Computed values

crystal & symmetry & case & theory & remark & result \\
\hline
tetragonal YRh$_{4}$Ge$_{2}$ (yttrium rhodium germanide) & No. 136 & - & DFT-PBEsol & - & elastic stiffness coefficient c$_{33}$ 303.9 GPa; elastic stiffness coefficient c$_{44}$ 81.24 GPa; ν$_{H}$ 0.347 \\
tetragonal PtPdNi$_{2}$Si$_{2}$ (platinum palladium nickel silicide) & No. 99 & Cu atom occupying a Ni lattice site (CuNi), 1/8 substitution & hybrid DFT (HSE06) & - & substitutional energy 1.35 eV \\
rhombohedral HfTiN$_{2}$ (hafnium titanium nitride) & No. 166 & (11$\bar{2}$0) surface plane, film 9.3 angstroms in thickness & hybrid DFT (HSE06) & - & workfunction 2.62 eV \\
tetragonal KReCl$_{5}$F & No. 107 & - & DFT-PBEsol & - & mean atomic volume 36.0 Å³/atom \\
tetragonal Ba-Au compound Ba$_{2}$Au & No. 140 & neutral missing Ba atom (VBa), 24 atoms per supercell & DFT-PBEsol & - & density of states within about 0.4 eV of the Fermi energy 0.992 states/eV per atom \\
SrAuAs & I41md & (100) surface, 8.8 Å film & BEEF-vdW & doubtful: it includes the strain energy of another functional's geometry & surface energy per unit area 0.79 J/m2 \\
TaCuGe & Pnma & neutral Ta vacancy, 24-atom cell, from the pure elements & DFT (LDA) & doubtful: it includes the strain energy of another functional's geometry & ΔE$_{f}$ 1.92 eV \\
tetragonal LaRhGa$_{4}$SiGe & No. 99 & - & DFT (r2SCAN) & - & density of states within about 0.4 eV of the Fermi energy 0.322 states/eV per atom; Hill-averaged shear modulus G$_{H}$ 35.76 GPa; modulus of elasticity (Hill average) 95.50 GPa; energy of mixing ΔE$_{mix}$ (reference states: LaRhGa$_{4}$Si$_{2}$ and LaRhGa$_{4}$Ge$_{2}$, both in space group P4/mmm) -0.658 meV/atom; ν$_{H}$ 0.336; longitudinal wave speed c$_{L}$ in a polycrystal 4.567 km/s \\
trigonal Nb$_{6}$Mn$_{3}$O$_{11}$ (niobium manganese oxide) & No. 164 & neutral missing Mn atom (VMn) (6-fold site), 40 atoms per supercell & DFT (r2SCAN) & not the ground state & mean radial displacement of the defect's first coordination shell (positive outward) 0.113 Å; maximum change in position of a host atom 0.115 Å \\
AcZn2PN4 & I-42m & O substituting for N, 1 in 16 & DFT (r2SCAN) & - & lattice constant a 5.340 Å; cell parameter along the c axis 7.088 Å; mean distance between the dopant and the closest atom 1.628 Å; relative variation of the volume per atom 1.231 % \\
rhombohedral Rb$_{3}$NbSe$_{3}$Te & No. 160 & neutral Nb self-interstitial ($\mathrm{Nb_{i}}$), 32 atoms per supercell & PBEsol+DMFT & - & largest long-lived d-shell local moment in the paramagnetic state 1.353 Bohr magnetons; largest instantaneous d-shell magnetic moment 2.026 Bohr magnetons \\
FeAl2 & Fddd & Rh substituting for Fe, 1 in 16 & DFT (LDA) & - & calculated energy gap between occupied and unoccupied states 0.000 eV \\
monoclinic MoNbAs$_{3}$ (molybdenum niobium arsenide) & No. 12 & - & DFT (r2SCAN) & - & lattice constant a 13.95 Å; b-axis length 3.304 Å; cell parameter along the c axis 10.05 Å; D$_{calc}$ 7.424 g/cm^3; avg. NN distance r$_{NN}$ 2.527 Å; lattice angle β of the conventional cell 127.0 degrees \\
orthorhombic ScFe$_{2}$GeC & No. 63 & - & hybrid DFT (HSE06) & - & calculated E$_{g}$ 0.00 eV \\
hexagonal ditungsten trinitride (W$_{2}$N$_{3}$) & No. 194 & O atom occupying a N lattice site (ON) (3-fold site), 1/24 substitution & vdW-DF-C09 & doubtful: it includes the strain energy of another functional's geometry & substitutional energy -2.78 eV \\
RbLaTl2Br6 & R3 & Sr substituting for Rb, 1 in 4 & r2SCAN+D3(BJ) & - & net spin magnetic moment per cell 1 Bohr magnetons; largest local magnetic moment (spin contribution) 0.112 Bohr magnetons \\
orthorhombic Ag$_{3}$PSe$_{4}$ & No. 31 & Al atom occupying a P lattice site (AlP), 1/4 substitution & TM & doubtful: it includes the strain energy of another functional's geometry & substitutional energy -0.97 eV \\
Sr-Pt-Au-Sn compound SrPtAuSn$_{2}$ & - & (100)-oriented film, approximately 9 Å thick, indexed in the ordered unit cell, with In on the outermost Sn sites & WC & - & workfunction 3.56 eV \\
RhPd3As8 & R-3 & (0001) surface, 3.5 Å film & DFT-PBEsol & - & surface energy per unit area 0.81 J/m2 \\
monoclinic In$_{5}$Ga$_{3}$As$_{8}$ (indium gallium arsenide) & No. 6 & neutral missing Ga atom (VGa) (site 1 of 3), 32 atoms per supercell, pure elements as reference & DFT (r2SCAN) & doubtful & ΔE$_{f}$ 3.55 eV \\
monoclinic Cs$_{2}$Cu$_{6}$S$_{2}$TeSe & No. 8 & - & PET-OMAD-S (machine-learned potential) & - & bulk elastic modulus 18 GPa \\
tetragonal Ir-Rh compound Ir$_{4}$Rh$_{5}$ & No. 139 & (110) surface plane, film 11.4 angstroms in thickness & MS1 & - & workfunction 5.47 eV \\
rhombohedral InSnBr$_{3}$ (indium tin bromide) & No. 148 & - & HSE12s & - & calculated E$_{g}$ 2.37 eV \\
tetragonal BeHg$_{3}$S$_{4}$ (beryllium mercury sulfide) & No. 121 & (100) surface plane, film 14.0 angstroms in thickness & N12 & - & ionisation energy 6.11 eV \\